Q: What does rVV10 give for GeSb2Se2Te2 [Cm, no. 8]?
A: The lattice constant a is 7.312 Å, the lattice constant b is 4.220 Å and the lattice constant c is 27.30 Å.

Task: estimate the r²SCAN result for Mo substituting for Ta in M-YTaO4 [C2/c] (25% Mo).
Answer: net spin moment of the cell 1 μB and largest spin moment on one atom 0.546 μB

Task: estimate the MS-B86bl result for an isolated sheet of Cu2MoCl6 [R-3, no. 148] (number of layers: 2).
Answer: magnetic moment 0.22 μB per atom

Task: estimate the rev-vdW-DF2 result for scandium incorporated on the vanadium sublattice in 2H-VS2 [P63/mmc, no. 194] (substituted fraction x = 1/8).
Answer: density of states within about 0.4 eV of the Fermi level 0.595 states/eV per atom, spin polarisation near the Fermi level -10.76 %, net spin moment of the cell 3.014 μB and largest spin moment on one atom 0.713 μB